Calculated properties

We ran HISS on a Ge dangling bond (backed by three Ge) near the interface of SiO2 on Ge(001) (0.7 Å into the Ge from interface 1, total charge 0, reaction: Ge• + NH3 → Ge-NH2 + H) (remark: one path at one site in one model; the bonds that change differ from those named; the released atom ends up bonded, not free; more than one step, with one saddle converged; not checked against measurements) and found that its E_TS relative to neutral DB + NH3(g) is 1.93 eV.